DFT results

Formula & Case & Functional & Remark & Quadrupole coupling C_Q of ¹⁷O [MHz] \\
\hline
low-density a-InGaZnO4 (ρ = 5.24 g/cm³) & O atom (bonded to 1 In, 1 Ga and 1 Zn; 2.59 Å from the defect) at an O vacancy holding one H (charge +1; as H on metal; the missing O was bonded to 1 Ga and 2 Zn; nearest metals Ga at 1.9 Å, Zn at 2.1 Å, Zn at 2.2 Å, Zn at 3.0 Å and Ga at 3.0 Å) & LAK on r²SCAN geometries & such values missed their lab check; a learned potential made the glass; includes a lasting rearrangement of the glass & 4.42 \\